DFT results

glaserite-type Cs3NaMo2O8 / r2SCAN meta-GGA / static dielectric constant ε0 8.5
As2Te2Se (R-3m) / r²SCAN and r²SCAN+rVV10 / static dielectric constant ε0 219.0; vs expt.: As2Te2Se (amorphous): static permittivity = 20